Calculated properties

Be₂NbOs in Fm3̄m by r²SCAN => volume 11.9 Å³ per atom
BiLuO₄ in P2/c, (111̄)-oriented surface by r²SCAN => ionization energy 6.17 eV
CoNi₄ in I4/m by r²SCAN => largest atomic moment 2.01 μB, magnetisation 1.05 T, size of the spin polarisation at Fermi level 77 %, lead of parallel spins over the best other order 82 meV per magnetic atom; vs measured: Ni0.8Co0.2 (alloy, fcc, Fm-3m): saturation magnetisation = 0.91 T
C₁₁Sc₄Ti₉ in R3̄m by r²SCAN => volume 11.8 Å³ per atom
LaFe2P2 in I4/mmm by PBEsol => magnetic moment 0.00 μB per atom
N₁₀Pb₆Zr₁₅ in P3̄m1 by r²SCAN => density 8.85 g/cm³, energy above competing phases 50 meV/atom, states at Fermi level 0.39 per eV per atom
barium hexafluorohafnate in R3̄ by r²SCAN => bulk modulus 42 GPa
AlHfTa5O16 in P2 by r²SCAN => density 8.59 g/cm³, cohesive energy 7.29 eV/atom
Ga₂HgLiNaS₆Zn in C2 by HSE06 => calculated least direct gap 2.67 eV, calculated band gap with spin-orbit coupling 2.65 eV, density 3.93 g/cm³, energy above competing phases 49 meV/atom
S₂Sc₅Se₆ in R3̄m, (011̄2)-oriented surface by r²SCAN (remark: on the Sc3Se4 side of (01−12), with the saddle 0.10 eV below the gas) => barrier to splitting gaseous H2O in r2SCAN 0.00 eV
CdCu₂O₄ in I4₁/a, (110)-oriented surface by r²SCAN+U+rVV10 (remark: may be polar) => surface energy 1.72 J/m²
3R-indium(II) selenide, start: r²SCAN by G0W0 from r²SCAN => least direct gap by G0W0 from r2SCAN 1.43 eV, excess of the least direct gap over the band gap by G0W0 from r2SCAN 0.00 eV; vs measured: smallest direct gap = 1.35 eV (rhombohedral)